First-principles data

Crystal  Symmetry  Theory  Remark  Result  measured
Y3WO6(BO3)  P63  r²SCAN  -  electron mass (in the ab plane) 4.4 m_e; electron mass (along c) 1.7 m_e  -
ZrPdAuAl  P6₃mc  r²SCAN  -  formation energy -0.76 eV/atom  -
MgHf₂Pt₂  P4/mbm  r²SCAN  -  absorption of a small sphere in water (400 to 700 nm) 17 μm²/μm³; absorption of a small sphere in water (700 to 1350 nm) 5.8 μm²/μm³  -
Ba₂In₂Sn₃  C2/m  r²SCAN  -  volume 32.5 Å³/atom  -
Ba₅Ag₂Ga  I4/mcm  r²SCAN  -  electrons per atom (filled shells, Ba 5p) 6.0; band centre from the Fermi level (filled shells, Ba 5p) -14.57 eV; electrons per atom (filled shells, Ag 4d) 9.9; band centre from the Fermi level (filled shells, Ag 4d) -5.04 eV; electrons per atom (filled shells, Ga 4s) 1.7; band centre from the Fermi level (filled shells, Ga 4s) -5.43 eV  -
Sr₃Al₂ZrO₈  P3̄m1  r²SCAN  -  bulk over shear modulus 1.92; longitudinal sound speed 6.48 km/s; transverse sound speed 3.59 km/s; mean sound speed 4.00 km/s; Debye temperature 495 K; minimum lattice thermal conductivity 1.3 W/(m K)  -
Rb2ReF7  C2/c  r²SCAN  -  mean Bader basin volume (Rb) 26.1 Å³; mean Bader basin volume (Re) 9.6 Å³; mean Bader basin volume (F) 14.8 Å³  -
Ce₂Co₅B₂  P6₃/mmc  r²SCAN  -  nearest neighbours (Co–B) 2.00 Å; nearest neighbours (Co–Co) 2.48 Å; nearest neighbours (Ce–Co) 2.84 Å  -
Y₄Au₃Sn  Pmm2  r²SCAN  -  states at the Fermi level 0.65 per eV per atom  -
Mg3Ni2Zn  Fd-3m  r²SCAN  -  volume 15.5 Å³/atom  -
Ba2SrCa3Te6  C2/m  HSE06  -  theoretical least direct gap 2.39 eV; theoretical band gap with spin-orbit coupling 1.92 eV; theoretical least direct gap with spin-orbit coupling 2.12 eV  -
delta-Cu₇In₃  -  r²SCAN  -  reflectance (450 nm) 68 %; reflectance (550 nm) 68 %; reflectance (633 nm) 67 %; reflectance (650 nm) 67 %  -
TiMnPtGa  F-43m  r²SCAN + SOC  -  magnetic anisotropy constant -3.48 MJ/m³; magnetic anisotropy energy -1.3 meV per magnetic atom  -
Co2Ni2Pt3  C2/m  r²SCAN  -  states at the Fermi level per eV per atom of its element (Co 3d) 0.87; states at the Fermi level per eV per atom of its element (Ni 3d) 0.88; states at the Fermi level per eV per atom of its element (Pt 5d) 0.60  -
UPu₆O₁₂  R3̄  r²SCAN  -  nearest neighbours (U–O) 2.17 Å; nearest neighbours (Pu–O) 2.28 Å  -
TiFeGe  P6̄2m  r²SCAN  -  volume 14.1 Å³/atom  -
Eu₃SnI₈  R3̄m  HSE06  -  theoretical band gap 2.06 eV  -
ordered AgGa₂.₅Al₂.₅  C2/m  r²SCAN  -  colour CIELAB (L*) 93; colour CIELAB (a*) 0.00; colour CIELAB (b*) 0.00; colour CIELAB (C*) 0.00  -
DyFeB4  Pbam  r²SCAN  4f moments left out  log moment slope with log volume 2.88; hydrostatic bulk modulus 197 GPa  -
Th(C₂O₄)₂·2H₂O  C2/c  r²SCAN + SOC  -  valence spin splitting 0.00 meV; valence spin splitting coefficient α 0.00 eV Å; conduction spin splitting 0.00 meV; conduction spin splitting coefficient α 0.00 eV Å  -
LaPdAuAl2  P4/nmm  r²SCAN  -  plasma frequency 4.68 eV; rms Fermi velocity 4.98 ×10⁵ m/s; resistivity times mean free path 11.8 ×10⁻¹⁶ Ω m²; lowest plasma frequency 3.60 eV; highest plasma frequency 5.13 eV; resistivity times mean free path along best axis 9.57 ×10⁻¹⁶ Ω m²  -
TiNb₁₄Cr  Cmmm  r²SCAN  -  resistivity times mean free path along worst axis 10.7 ×10⁻¹⁶ Ω m²; spin polarisation of current -10 %  -
Y₂AuGa  Amm2  r²SCAN  -  shear modulus 39.1 GPa; Young's modulus 101 GPa; Poisson ratio 0.29; density 7.74 g/cm³; hydrostatic bulk modulus 80.0 GPa; universal anisotropy index 1.1  -
DyCo(CN)₆·4H₂O  Cmcm  r²SCAN+rVV10  -  electrons per atom (filled shells, O 2p) 5.0; band centre from the valence band top (filled shells, O 2p) -3.61 eV; electrons per atom (filled shells, N 2p) 3.6; band centre from the valence band top (filled shells, N 2p) -2.28 eV; electrons per atom (filled shells, H 1s) 0.4; band centre from the valence band top (filled shells, H 1s) -6.72 eV  -
PbGaF₅  C2/c  r²SCAN  -  electrons per atom (filled shells, Ga 4p) 0.6; band centre from the valence band top (filled shells, Ga 4p) -3.89 eV; electrons per atom (filled shells, F 2p) 5.6; band centre from the valence band top (filled shells, F 2p) -2.50 eV  -
Ba₈In  I4/mmm  r²SCAN  -  theoretical band gap 0.00 eV  -
MgZrCoPt  F4̄3m  r²SCAN  -  colour CIELAB (L*) 77; colour CIELAB (a*) -3; colour CIELAB (b*) 3; colour CIELAB (C*) 4  -
Tl₂ReI₂Br₄  C2/m  r²SCAN+rVV10  -  largest spin moment within a sphere 1.91 μB  -
Sc5IrPt2  Pbam  r²SCAN  -  mean Bader charge (Sc) 1.53 e; mean Bader charge (Ir) -2.86 e; mean Bader charge (Pt) -2.39 e  -
rhombohedral Bi2Te3  R-3m  r²SCAN + SOC  -  r2SCAN gap with the coupling 0.07 eV  band gap 0.13 eV (trigonal)
Sr₂AlO₃F  P4/nmm  HSE06  -  theoretical least direct gap 5.92 eV; theoretical band gap with spin-orbit coupling 5.07 eV  -
C₁₅H₁₅FN₂OS  Cc  r²SCAN+rVV10  -  nearest neighbours (H–N) 1.01 Å; nearest neighbours (C–H) 1.08 Å; nearest neighbours (C–O) 1.25 Å; nearest neighbours (C–N) 1.34 Å; nearest neighbours (C–C) 1.36 Å; nearest neighbours (C–F) 1.36 Å  -